Computed values

Within DFT (r2SCAN), Zr₅ZnSn₃ [Cmcm] is found to have a calculated bandgap of 0.00 eV.
CrSi₁₁O₂₅ [P2] was studied in hybrid DFT (HSE06), where its calculated bandgap equals 2.54 eV.